Relaxed structures from a DFT study of these cases:
- O on N's site with added H near the interface of Si3N4 on the polar faces of GaN
- O on N's site near the interface of Si3N4 on the polar faces of GaN

They can include metastable forms and reference structures, such as a clean host or a free molecule. Learned potentials proposed many of the starting structures, and made any amorphous part.

A periodic cell (Ga75H22N145OSi50, charge +1, net moment 1 μB), relaxed in HSE06:
293
Lattice="11.4786 0 0 -0.4415 11.4701 0 -0.2932 -0.2245 23.9293" pbc="T T T"
H 7.246 10.334 0.019
N 10.165 1.245 0.441
N 0.023 6.64 0.513
N 9.194 4.412 0.675
N 6.148 4.986 0.738
N 6.998 1.983 0.819
N 3.841 2.73 0.83
N 0.771 3.58 0.828
N 2.174 8.895 0.797
N 10.54 9.65 0.777
N 4.31 11.106 0.775
N 1.688 0.455 0.851
N 8.31 7.368 0.921
N 5.279 8.116 0.866
N 3.062 5.801 0.953
N 7.424 10.424 1.007
Ga 8.746 2.511 1.242
Ga 4.797 6.288 1.335
Ga 1.762 7.075 1.299
Ga 10.139 7.853 1.332
Ga 9.238 10.99 1.306
Ga 6.532 0.289 1.44
Ga 3.378 0.918 1.444
Ga 0.404 1.699 1.353
Ga 5.69 3.187 1.398
Ga 10.959 4.886 1.403
Ga 7.859 5.568 1.44
Ga 0.838 10.206 1.373
Ga 2.582 4.085 1.461
Ga 7.016 8.636 1.541
Ga 3.918 9.358 1.474
N 0.359 1.764 3.333
N 8.8 2.517 3.268
N 10.979 4.842 3.331
N 4.887 6.354 3.313
N 1.654 7.156 3.273
N 10.104 7.859 3.301
N 0.807 10.151 3.349
N 9.225 10.952 3.29
N 6.535 0.211 3.398
N 3.474 0.965 3.4
N 5.648 3.275 3.368
N 2.582 4.048 3.426
N 7.891 5.555 3.367
N 3.913 9.374 3.413
N 7.016 8.634 3.463
Ga 3.05 5.914 3.766
Ga 7.014 2.013 3.948
Ga 1.678 0.471 3.978
Ga 10.095 1.251 3.983
Ga 3.896 2.752 4.036
Ga 0.814 3.525 4.006
Ga 9.226 4.274 3.974
Ga 6.117 5.037 3.989
Ga -0.048 6.613 3.989
Ga 8.362 7.336 3.995
Ga 5.248 8.106 3.96
Ga 2.105 8.891 4
Ga 10.529 9.659 3.963
Ga 7.466 10.455 3.991
Ga 4.348 11.181 4.039
N 3.17 6.335 5.687
N 10.063 1.204 5.948
N 7.002 1.997 5.927
N 9.223 4.277 5.93
N 6.113 5.043 5.941
N -0.05 6.579 5.944
N 8.338 7.337 5.944
N 10.516 9.64 5.929
N 7.448 10.422 5.947
N 1.675 0.465 5.959
N 3.917 2.654 5.985
N 0.755 3.445 5.96
H 2.911 5.357 5.989
O 5.296 8.155 5.968
N 2.111 8.959 5.952
N 4.368 11.131 5.984
Ga 6.565 0.221 6.603
Ga 3.447 0.904 6.63
Ga 0.331 1.689 6.635
Ga 8.759 2.494 6.584
Ga 5.658 3.234 6.6
Ga 10.996 4.778 6.6
Ga 7.895 5.539 6.561
Ga 4.838 6.301 6.599
Ga 1.683 7.187 6.578
Ga 10.112 7.867 6.594
Ga 7.104 8.662 6.594
Ga 3.841 9.42 6.622
Ga 0.775 10.182 6.626
Ga 9.21 10.907 6.611
Ga 2.507 3.753 6.745
N 8.754 2.48 8.536
N 5.656 3.217 8.548
N 10.992 4.766 8.55
N 7.872 5.546 8.494
N 4.783 6.273 8.512
N 1.719 7.063 8.508
N 10.106 7.881 8.54
N 6.987 8.607 8.506
N 3.896 9.323 8.531
N 6.544 0.178 8.559
N 3.444 0.921 8.584
N 0.371 1.692 8.606
N 0.809 10.125 8.592
N 9.204 10.883 8.569
N 2.554 3.921 8.669
Ga 9.201 4.282 9.133
Ga -0.055 6.575 9.138
Ga 8.336 7.329 9.123
Ga 5.231 8.058 9.15
Ga 10.07 1.201 9.207
Ga 6.992 1.965 9.195
Ga 6.126 4.991 9.162
Ga 2.996 5.75 9.179
Ga 2.126 8.833 9.226
Ga 7.437 10.385 9.201
Ga 4.324 11.113 9.191
Ga 1.698 0.416 9.3
Ga 3.912 2.688 9.272
Ga 0.793 3.466 9.301
Ga 10.539 9.658 9.292
N 8.339 7.357 11.03
N 10.053 1.218 11.141
N 9.192 4.322 11.052
N 6.135 4.962 11.105
N 3.002 5.774 11.127
N -0.061 6.612 11.053
N 5.242 8.019 11.07
N 4.279 11.059 11.118
N 6.991 1.942 11.157
N 3.905 2.716 11.209
N 2.145 8.807 11.172
N 7.423 10.371 11.16
N 1.711 0.401 11.27
N 0.808 3.497 11.279
N 10.547 9.72 11.315
Ga 6.473 0.139 11.726
Ga 8.771 2.546 11.705
Ga 10.95 4.85 11.669
Ga 7.865 5.603 11.721
Ga 4.789 6.223 11.71
Ga 10.088 7.874 11.733
Ga 6.995 8.563 11.708
Ga 5.671 3.193 11.798
Ga 1.674 7.025 11.816
Ga 3.928 9.252 11.759
Ga 3.483 0.924 11.89
Ga 0.34 1.676 11.874
Ga 2.602 4.024 11.929
Ga 9.121 10.978 11.88
Ga 0.924 10.077 12.015
H 0.189 1.458 13.412
H 3.714 1.06 13.466
N 6.111 0.004 13.557
N 8.946 2.936 13.552
N 10.792 5.185 13.593
N 8.081 5.755 13.631
N 5.016 6.075 13.6
N 9.99 7.797 13.625
N 6.979 8.255 13.591
N 1.395 7.113 13.734
N 4.056 8.655 13.737
N 2.951 4.263 13.8
N 9.03 -0.02 13.938
N 5.582 3.111 13.883
H -0.019 4.521 14.015
N 1.563 9.794 13.955
H 6.549 3.368 14.107
Si 9.152 4.556 14.085
H 4.263 9.587 14.127
Si 8.397 7.396 14.152
Si 5.494 7.583 14.195
Si -0.223 6.821 14.265
Si 4.552 4.627 14.365
H 0.459 2.637 14.468
Si 2.379 8.318 14.481
H 9.328 10.959 14.492
Si 5.622 1.324 14.602
Si 6.966 11.166 14.626
Si 8.849 1.702 14.718
N 0.558 3.387 15.154
N 7.273 1.358 15.294
Si 2.179 3.898 15.273
Si 0.902 10.585 15.251
N 1.533 0.79 15.507
N 9.207 4.308 15.749
N 10.68 10.637 15.673
N 3.372 2.731 15.847
N 4.667 0.457 15.907
N 10.112 1.825 15.907
N 5.693 7.632 15.902
N 8.467 7.841 15.854
N 6.59 10.158 15.926
N -0.39 6.775 16.011
N 4.704 4.821 16.091
Si 10.621 3.448 16.173
N 2.807 8.029 16.166
Si -0.088 0.793 16.28
Si 3.029 1.169 16.28
H 9.046 5.094 16.363
N 1.95 5.244 16.4
Si 7.037 8.573 16.438
Si 9.806 7.572 16.895
Si 4.378 7.917 16.898
N 1.292 10.013 16.889
Si 5.276 10.852 16.919
Si 4.534 3.33 16.986
H 6.418 2.044 17.069
Si 3.444 5.384 17.203
Si 0.494 5.741 17.152
Si -0.36 10.186 17.293
N 4.248 9.565 17.519
N 11.074 4.205 17.611
Si 2.514 9.154 17.595
N 5.688 2.343 17.719
H 6.813 6.041 17.838
N 2.593 1.346 17.924
N 10.303 8.904 17.932
N -0.137 0.302 18
N 9.403 6.422 18.087
N 4.063 6.69 18.099
N 6.846 0.108 18.171
N 3.5 3.995 18.204
N 7.085 8.758 18.15
H 2.045 0.607 18.334
N 0.606 6.741 18.582
H 8.751 2.135 18.666
Si 7.932 5.983 18.793
Si 2.676 2.72 18.936
Si 7.372 10.351 18.874
Si 10.069 3.883 19.048
Si 5.905 1.265 19.148
N 9.659 2.201 19.116
N 8.362 4.418 19.333
N 2.115 8.841 19.33
Si 10.371 0.676 19.413
Si 10.571 6.508 19.371
N 8.981 10.665 19.494
Si 10.111 9.291 19.631
Si 6.503 8.116 19.713
Si 4.279 6.27 19.818
Si 1.608 7.26 19.927
N 4.982 -0.078 19.953
N 1.306 3.024 19.964
N 3.819 2.284 20.117
N 10.937 4.973 20.073
N 5.434 4.895 20.174
N 7.499 6.851 20.244
N 2.568 5.855 20.266
N 9.896 7.769 20.312
N 4.897 7.918 20.267
N 6.643 9.745 20.313
N 6.401 2.468 20.359
Si 7.117 4.032 20.425
N 2.144 0.313 20.504
Si 1.134 4.654 20.603
N -0.022 9.883 20.581
Si 1.722 10.057 20.57
Si 4.901 3.356 20.747
Si 3.777 0.724 20.796
Si 4.786 9.732 20.797
Si 1.137 1.597 21.048
N 10.996 0.93 21.134
H -0.38 10.695 21.096
N 0.697 7.36 21.537
Si 8.69 7.366 21.459
H 0.154 8.221 21.484
N 3.145 9.883 21.669
Si 7.268 10.083 21.908
N 8.379 0.27 22.15
N 7.374 4.288 22.162
N 0.781 4.831 22.316
N 9.543 6.019 22.347
N 8.199 8.731 22.323
N 4.522 3.631 22.406
N 5.537 10.141 22.4
H 7.571 0.821 22.458
N 4.078 0.938 22.472
Si 9.815 1.255 22.492
N 1.681 2.302 22.533
N 10.13 3.03 22.519
H 5.501 6.115 22.551
Si -0.173 6.232 22.616
Si 8.977 4.391 22.823
Si 5.802 4.713 22.912
Si 4.06 10.83 22.947
Si 3.43 2.407 23.034
Si 0.385 3.354 23.031
H 1.948 8.705 23.707
H 10.173 9.407 23.687
H 7.966 7.307 23.84
H 5.038 7.991 23.781

A periodic cell (Ga75H22N145OSi50, charge +1, net moment 1 μB), relaxed in HSE06:
293
Lattice="11.4786 0 0 -0.4415 11.4701 0 -0.2932 -0.2245 23.9293" pbc="T T T"
H 7.237 10.309 0.021
N 10.16 1.234 0.44
N 0.029 6.629 0.533
N 9.184 4.404 0.679
N 6.993 1.969 0.82
N 3.839 2.714 0.831
N 0.761 3.567 0.827
N 6.131 4.983 0.757
N 2.165 8.859 0.831
N 10.535 9.637 0.78
N 4.304 11.089 0.774
N 1.685 0.436 0.859
N 3.056 5.776 0.9
N 8.307 7.357 0.925
N 5.267 8.081 0.905
N 7.416 10.407 1.008
Ga 8.742 2.501 1.24
Ga 0.4 1.684 1.349
Ga 10.138 7.84 1.337
Ga 9.232 10.977 1.304
Ga 6.526 0.274 1.439
Ga 3.376 0.904 1.442
Ga 5.688 3.176 1.397
Ga 10.951 4.875 1.403
Ga 7.848 5.559 1.445
Ga 4.758 6.257 1.398
Ga 1.774 7.031 1.351
Ga 0.835 10.186 1.377
Ga 2.577 4.074 1.452
Ga 7.01 8.619 1.547
Ga 3.913 9.344 1.48
N 0.352 1.742 3.332
N 8.796 2.506 3.266
N 10.965 4.833 3.329
N 1.685 7.091 3.343
N 10.105 7.847 3.306
N 9.218 10.939 3.292
N 6.53 0.196 3.399
N 3.475 0.945 3.4
N 5.65 3.265 3.366
N 2.566 3.993 3.398
N 7.873 5.549 3.372
N 4.816 6.319 3.395
N 3.91 9.361 3.418
N 0.809 10.125 3.354
N 7.006 8.615 3.467
Ga 7.013 2 3.943
Ga 3.012 5.798 3.946
Ga 1.679 0.453 3.972
Ga 10.09 1.239 3.983
Ga 3.899 2.732 4.018
Ga 0.797 3.508 3.987
Ga 9.212 4.266 3.972
Ga 6.107 5.026 4.01
Ga -0.057 6.598 4.005
Ga 8.359 7.327 4.001
Ga 5.236 8.086 3.965
Ga 2.107 8.861 3.998
Ga 10.526 9.648 3.965
Ga 7.459 10.44 3.992
Ga 4.344 11.164 4.046
N 10.089 1.223 5.949
N 7.004 1.989 5.922
N 0.802 3.508 5.945
N 9.21 4.276 5.927
N 3.012 5.789 5.914
N 8.337 7.34 5.948
O 5.269 8.109 5.947
N 2.114 8.88 5.944
N 10.519 9.645 5.929
N 7.447 10.417 5.949
N 1.686 0.457 5.952
N 3.904 2.737 5.972
N 6.11 5.049 5.958
N -0.07 6.58 5.955
N 4.348 11.141 5.995
Ga 6.56 0.216 6.601
Ga 3.44 0.965 6.618
Ga 0.376 1.731 6.618
Ga 8.761 2.493 6.581
Ga 5.673 3.237 6.59
Ga 2.566 4.005 6.592
Ga 10.975 4.785 6.588
Ga 7.887 5.547 6.567
Ga 4.748 6.23 6.617
Ga 1.705 7.079 6.585
Ga 10.111 7.875 6.599
Ga 7.086 8.649 6.587
Ga 3.83 9.409 6.632
Ga 0.791 10.16 6.614
Ga 9.22 10.919 6.608
H 3.531 7.596 7.455
N 8.759 2.495 8.532
N 5.668 3.234 8.537
N 2.578 4.018 8.549
N 10.992 4.787 8.537
N 7.883 5.561 8.499
N 1.705 7.083 8.541
N 10.102 7.903 8.545
N 6.986 8.623 8.502
N 6.55 0.195 8.556
N 3.446 0.966 8.57
N 0.388 1.725 8.588
N 4.803 6.279 8.554
N 3.901 9.368 8.561
N 0.814 10.144 8.582
N 9.211 10.905 8.565
Ga 9.21 4.294 9.131
Ga -0.07 6.593 9.146
Ga 8.334 7.346 9.126
Ga 10.086 1.226 9.194
Ga 6.997 1.979 9.192
Ga 3.897 2.751 9.218
Ga 0.832 3.51 9.241
Ga 6.148 4.997 9.174
Ga 3.002 5.79 9.214
Ga 5.24 8.08 9.163
Ga 2.12 8.859 9.237
Ga 7.443 10.402 9.196
Ga 4.326 11.164 9.193
Ga 1.704 0.44 9.28
Ga 10.543 9.678 9.289
N 8.34 7.375 11.033
N 10.061 1.239 11.13
N 9.2 4.337 11.051
N 6.144 4.977 11.114
N 3.007 5.8 11.147
N -0.062 6.631 11.059
N 5.246 8.042 11.081
N 4.281 11.088 11.117
N 6.993 1.959 11.153
N 3.897 2.753 11.168
N 0.83 3.526 11.232
N 2.147 8.83 11.18
N 7.427 10.39 11.157
N 1.715 0.42 11.252
N 10.552 9.738 11.314
Ga 6.478 0.157 11.726
Ga 8.775 2.561 11.701
Ga 10.962 4.862 11.659
Ga 7.875 5.619 11.723
Ga 4.799 6.243 11.716
Ga 10.089 7.893 11.738
Ga 7 8.583 11.715
Ga 0.353 1.708 11.843
Ga 5.665 3.208 11.786
Ga 1.672 7.048 11.823
Ga 3.931 9.278 11.762
Ga 3.482 0.959 11.865
Ga 2.605 4.046 11.929
Ga 9.127 11 11.873
Ga 0.928 10.102 12.015
H 3.712 1.1 13.442
H 0.217 1.511 13.385
N 8.949 2.946 13.548
N 6.111 0.014 13.556
N 10.799 5.191 13.587
N 8.088 5.766 13.632
N 5.019 6.087 13.605
N 9.993 7.808 13.629
N 6.982 8.267 13.596
N 1.397 7.126 13.739
N 4.058 8.67 13.741
N 2.952 4.272 13.8
N 9.031 -0.008 13.934
N 5.58 3.121 13.874
H -0.014 4.529 14.013
N 1.565 9.809 13.956
H 6.55 3.378 14.092
Si 9.158 4.566 14.082
H 4.265 9.6 14.134
Si 8.4 7.407 14.155
Si 5.495 7.596 14.199
Si -0.221 6.829 14.267
Si 4.554 4.636 14.366
H 0.46 2.649 14.467
Si 2.381 8.332 14.484
H 9.328 10.969 14.487
Si 5.622 1.335 14.6
Si 6.966 11.176 14.626
Si 8.849 1.713 14.715
N 0.559 3.396 15.155
N 7.273 1.369 15.292
Si 2.18 3.906 15.274
Si 0.901 10.593 15.253
N 1.53 0.799 15.507
N 9.21 4.316 15.745
N 10.678 10.644 15.674
N 3.373 2.738 15.846
N 4.667 0.465 15.904
N 10.113 1.832 15.905
N 5.694 7.642 15.906
N 8.467 7.849 15.857
N 6.591 10.168 15.926
N -0.391 6.779 16.013
N 4.704 4.827 16.093
Si 10.621 3.455 16.173
N 2.807 8.037 16.169
Si -0.09 0.799 16.282
Si 3.028 1.176 16.279
H 9.044 5.099 16.362
N 1.951 5.25 16.403
Si 7.038 8.582 16.439
Si 9.806 7.575 16.898
Si 4.378 7.924 16.901
N 1.29 10.02 16.89
Si 5.276 10.861 16.92
Si 4.535 3.336 16.987
H 6.419 2.049 17.072
Si 3.444 5.389 17.206
Si 0.493 5.745 17.154
Si -0.362 10.191 17.294
N 4.247 9.574 17.52
N 11.072 4.209 17.613
Si 2.513 9.16 17.596
N 5.689 2.349 17.721
H 6.811 6.047 17.844
N 2.594 1.352 17.924
N 10.304 8.908 17.934
N -0.139 0.307 18
N 9.402 6.425 18.09
N 4.063 6.695 18.101
N 6.846 0.114 18.173
N 3.5 3.999 18.205
N 7.084 8.763 18.152
H 2.046 0.612 18.333
N 0.604 6.743 18.585
H 8.743 2.139 18.676
Si 7.931 5.987 18.797
Si 2.678 2.723 18.938
Si 7.37 10.356 18.876
N 9.655 2.204 19.117
Si 10.066 3.886 19.05
Si 5.905 1.271 19.152
N 8.359 4.422 19.34
N 2.113 8.843 19.33
Si 10.368 0.679 19.414
Si 10.569 6.509 19.374
N 8.98 10.668 19.494
Si 10.111 9.293 19.633
Si 6.504 8.119 19.715
Si 4.277 6.273 19.821
Si 1.605 7.262 19.931
N 4.983 -0.075 19.955
N 1.306 3.026 19.966
N 3.821 2.285 20.119
N 10.935 4.974 20.076
N 5.429 4.899 20.18
N 7.499 6.854 20.248
N 2.566 5.857 20.268
N 9.897 7.77 20.316
N 4.897 7.921 20.268
N 6.643 9.747 20.315
N 6.401 2.474 20.364
Si 7.112 4.041 20.433
N 2.143 0.314 20.502
Si 1.131 4.655 20.607
N -0.023 9.885 20.583
Si 1.721 10.058 20.57
Si 3.777 0.724 20.796
Si 4.899 3.358 20.753
Si 4.786 9.732 20.797
Si 1.135 1.596 21.047
N 10.994 0.932 21.134
H -0.381 10.697 21.098
N 0.697 7.359 21.545
Si 8.692 7.369 21.464
H 0.152 8.219 21.493
N 3.143 9.881 21.666
Si 7.266 10.084 21.911
N 8.374 0.271 22.148
N 7.364 4.298 22.173
N 0.777 4.826 22.319
N 8.2 8.733 22.327
N 4.519 3.627 22.412
N 9.545 6.022 22.359
N 5.535 10.139 22.402
H 7.566 0.822 22.456
N 4.075 0.932 22.473
Si 9.809 1.253 22.491
N 1.676 2.297 22.535
N 10.121 3.028 22.52
H 5.484 6.117 22.565
Si -0.168 6.23 22.629
Si 8.971 4.393 22.829
Si 5.787 4.718 22.928
Si 4.055 10.822 22.947
Si 3.427 2.4 23.036
Si 0.379 3.348 23.032
H 1.931 8.639 23.74
H 10.167 9.394 23.691
H 7.965 7.294 23.845
H 5.016 7.913 23.817

A periodic cell (Ga75H22N145OSi50), relaxed in HSE06:
293
Lattice="11.4786 0 0 -0.4415 11.4701 0 -0.2932 -0.2245 23.9293" pbc="T T T"
H 7.226 10.362 0.009
N 10.16 1.235 0.439
N 0.03 6.627 0.53
N 9.182 4.404 0.681
N 1.687 0.437 0.845
N 6.989 1.969 0.822
N 3.842 2.71 0.833
N 0.759 3.566 0.826
N 6.132 4.98 0.758
N 2.164 8.857 0.822
N 10.532 9.637 0.775
N 4.304 11.088 0.773
N 3.056 5.771 0.877
N 8.315 7.348 0.915
N 5.269 8.079 0.889
N 7.416 10.421 0.997
Ga 8.736 2.501 1.253
Ga 10.142 7.839 1.344
Ga 9.232 10.978 1.309
Ga 0.403 1.682 1.354
Ga 5.688 3.177 1.415
Ga 10.95 4.874 1.412
Ga 4.754 6.257 1.401
Ga 1.779 7.027 1.353
Ga 0.835 10.187 1.373
Ga 6.521 0.277 1.459
Ga 3.375 0.899 1.454
Ga 2.579 4.074 1.453
Ga 7.844 5.558 1.458
Ga 7.02 8.624 1.514
Ga 3.913 9.339 1.477
N 0.349 1.74 3.33
N 8.79 2.507 3.272
N 10.961 4.832 3.333
N 1.687 7.085 3.332
N 10.113 7.845 3.304
N 0.804 10.129 3.339
N 9.219 10.944 3.288
N 6.522 0.196 3.41
N 3.477 0.934 3.407
N 5.647 3.27 3.378
N 2.563 3.98 3.388
N 7.866 5.551 3.38
N 4.811 6.321 3.379
N 7.033 8.623 3.423
N 3.909 9.353 3.404
Ga 5.265 8.092 3.944
Ga 1.676 0.45 3.981
Ga 10.088 1.241 3.988
Ga 7.003 2.001 3.963
Ga 3.896 2.723 4.029
Ga 0.796 3.506 3.992
Ga 9.205 4.27 3.984
Ga 6.09 5.04 4.038
Ga 3.01 5.787 3.954
Ga -0.048 6.598 4.018
Ga 8.363 7.332 4.002
Ga 2.102 8.861 3.998
Ga 10.527 9.649 3.968
Ga 7.46 10.439 3.993
Ga 4.337 11.139 4.073
O 5.42 8.154 5.843
N 6.987 1.992 5.936
N 0.784 3.497 5.946
N 9.196 4.281 5.935
N 2.978 5.724 5.892
N 8.364 7.339 5.945
N 2.058 8.902 5.921
N 10.504 9.652 5.928
N 7.459 10.438 5.946
N 1.678 0.463 5.955
N 10.082 1.231 5.952
N 3.9 2.71 5.979
N 6.07 5.086 5.981
N -0.055 6.579 5.962
N 4.335 11.082 6.016
Ga 6.538 0.202 6.603
Ga 3.447 0.93 6.625
Ga 0.369 1.73 6.622
Ga 8.749 2.496 6.586
Ga 5.657 3.262 6.597
Ga 2.556 3.983 6.587
Ga 10.973 4.792 6.588
Ga 7.862 5.559 6.57
Ga 1.756 7.086 6.59
Ga 10.127 7.871 6.597
Ga 7.112 8.658 6.571
Ga 0.78 10.162 6.608
Ga 9.216 10.928 6.609
Ga 4.673 6.318 6.658
Ga 3.82 9.286 6.671
H 3.677 7.632 7.115
N 8.758 2.496 8.538
N 5.668 3.229 8.548
N 10.992 4.788 8.541
N 7.885 5.56 8.505
N 1.706 7.084 8.544
N 10.102 7.903 8.548
N 6.982 8.621 8.496
N 6.549 0.197 8.564
N 3.442 0.97 8.58
N 0.385 1.725 8.595
N 2.575 4.017 8.551
N 4.82 6.249 8.608
N 3.901 9.403 8.612
N 0.811 10.146 8.585
N 9.207 10.906 8.57
Ga 9.211 4.298 9.129
Ga -0.057 6.598 9.14
Ga 8.33 7.349 9.121
Ga 10.083 1.226 9.195
Ga 6.996 1.977 9.19
Ga 3.894 2.754 9.217
Ga 0.833 3.513 9.238
Ga 6.147 4.994 9.185
Ga 3.011 5.798 9.207
Ga 5.217 8.074 9.151
Ga 2.132 8.857 9.227
Ga 7.435 10.395 9.189
Ga 4.321 11.168 9.205
Ga 1.705 0.439 9.281
Ga 10.543 9.677 9.281
N 8.34 7.375 11.035
N 10.062 1.24 11.134
N 9.202 4.337 11.054
N 6.152 4.97 11.133
N -0.063 6.632 11.062
N 5.248 8.044 11.087
N 4.28 11.102 11.138
N 6.996 1.958 11.159
N 3.897 2.757 11.175
N 0.83 3.526 11.236
N 3.004 5.801 11.153
N 2.142 8.831 11.185
N 7.426 10.389 11.158
N 1.716 0.425 11.263
N 10.551 9.739 11.316
Ga 6.48 0.157 11.728
Ga 8.775 2.563 11.7
Ga 10.963 4.864 11.654
Ga 7.877 5.618 11.724
Ga 4.801 6.242 11.708
Ga 10.089 7.894 11.733
Ga 6.997 8.582 11.711
Ga 3.93 9.282 11.748
Ga 0.352 1.711 11.844
Ga 5.668 3.208 11.785
Ga 1.672 7.05 11.819
Ga 3.486 0.966 11.873
Ga 2.606 4.051 11.925
Ga 9.127 10.998 11.861
Ga 0.927 10.103 12.008
H 0.21 1.52 13.389
H 3.737 1.12 13.457
N 6.112 0.009 13.561
N 8.948 2.947 13.552
N 10.8 5.193 13.589
N 8.09 5.769 13.637
N 5.017 6.087 13.607
N 9.994 7.811 13.63
N 6.983 8.269 13.599
N 1.397 7.127 13.743
N 4.057 8.669 13.745
N 2.951 4.27 13.804
N 9.027 -0.004 13.94
N 5.578 3.121 13.881
H -0.012 4.531 14.01
N 1.567 9.809 13.962
H 6.548 3.376 14.098
Si 9.16 4.567 14.082
H 4.265 9.602 14.128
Si 8.401 7.409 14.154
Si 5.494 7.597 14.195
Si -0.221 6.831 14.265
Si 4.553 4.637 14.363
H 0.458 2.651 14.464
Si 2.382 8.332 14.482
H 9.325 10.972 14.487
Si 5.612 1.333 14.593
Si 6.965 11.179 14.63
Si 8.844 1.714 14.716
N 0.559 3.393 15.159
N 7.267 1.372 15.295
Si 2.18 3.905 15.274
Si 0.901 10.592 15.257
N 1.528 0.798 15.511
N 9.211 4.318 15.747
N 10.678 10.643 15.679
N 4.663 0.462 15.909
N 10.109 1.832 15.909
N 3.37 2.737 15.851
N 5.693 7.641 15.906
N 8.468 7.851 15.859
N 6.592 10.169 15.931
N -0.391 6.779 16.014
N 4.702 4.826 16.094
Si 10.621 3.455 16.173
N 2.806 8.036 16.172
Si -0.092 0.8 16.283
Si 3.027 1.174 16.282
H 9.052 5.105 16.36
N 1.95 5.249 16.405
Si 7.037 8.582 16.438
Si 9.806 7.576 16.898
Si 4.378 7.923 16.901
N 1.291 10.022 16.896
Si 5.274 10.861 16.92
Si 4.534 3.335 16.987
H 6.414 2.046 17.067
Si 3.444 5.389 17.206
Si 0.493 5.746 17.154
Si -0.361 10.193 17.298
N 4.247 9.572 17.524
N 11.071 4.208 17.614
Si 2.513 9.158 17.598
N 5.688 2.349 17.721
H 6.812 6.045 17.842
N 2.592 1.351 17.927
N 10.305 8.908 17.936
N -0.14 0.309 18.004
N 9.402 6.426 18.09
N 4.063 6.694 18.102
N 6.846 0.115 18.175
N 3.5 3.999 18.207
N 7.085 8.762 18.152
H 2.044 0.611 18.337
N 0.605 6.743 18.585
H 8.742 2.139 18.68
Si 7.932 5.987 18.796
Si 2.678 2.723 18.939
Si 7.37 10.355 18.876
Si 10.065 3.886 19.05
N 9.654 2.204 19.12
Si 5.903 1.272 19.152
N 8.358 4.422 19.339
N 2.113 8.841 19.332
Si 10.368 0.68 19.419
Si 10.57 6.508 19.374
N 8.98 10.668 19.496
Si 10.11 9.293 19.635
Si 6.504 8.119 19.715
Si 4.278 6.272 19.821
Si 1.605 7.26 19.934
N 4.981 -0.075 19.952
N 1.306 3.025 19.966
N 3.823 2.284 20.117
N 10.934 4.973 20.074
N 5.429 4.898 20.177
N 7.499 6.854 20.246
N 2.566 5.856 20.269
N 9.898 7.769 20.315
N 4.898 7.92 20.268
N 6.642 9.747 20.314
N 6.401 2.474 20.363
Si 7.112 4.041 20.435
N 2.143 0.314 20.503
Si 1.13 4.653 20.609
N -0.023 9.885 20.584
Si 1.722 10.058 20.572
Si 3.776 0.724 20.797
Si 4.899 3.357 20.755
Si 4.786 9.734 20.797
N 10.994 0.931 21.136
Si 1.135 1.596 21.051
H -0.38 10.697 21.1
N 0.697 7.357 21.544
Si 8.693 7.366 21.464
H 0.152 8.217 21.495
N 3.144 9.882 21.665
Si 7.267 10.084 21.91
N 8.373 0.272 22.147
N 7.364 4.297 22.172
N 0.775 4.825 22.317
N 8.203 8.735 22.318
N 4.519 3.626 22.412
N 9.544 6.02 22.355
N 5.535 10.142 22.397
H 7.568 0.818 22.467
N 4.077 0.932 22.471
Si 9.809 1.254 22.501
N 1.678 2.299 22.534
N 10.121 3.029 22.519
H 5.488 6.11 22.561
Si -0.169 6.228 22.636
Si 8.97 4.391 22.835
Si 5.788 4.713 22.936
Si 3.43 2.398 23.042
Si 0.379 3.348 23.035
Si 4.057 10.824 22.951
H 1.928 8.634 23.731
H 10.158 9.391 23.686
H 7.983 7.261 23.833
H 5.006 7.905 23.8
